| Formula | Symmetry | Case | Method | Result | lab value |
|---|---|---|---|---|---|
| Mg2CrGa3 | Cmcm | - | DFT (r2SCAN) | formation energy per atom -0.19 eV/atom | - |
| V3B2 | P4/mbm | species: O2 | DFT (r2SCAN) | exothermicity of the O2 uptake reaction 8.51 eV per molecule; O2 uptake by weight in the first reaction step 11.0 % | - |
| rhombohedral antimony telluride | - | - | r²SCAN+U+rVV10 | formation energy per atom -0.13 eV/atom | formation enthalpy = -57 kJ/mol, or -0.118 eV/atom (trigonal) |
| Pb15HgO16 | Cm | - | HSE06+D3 | magnetization M 0.00 μ_B/atom | - |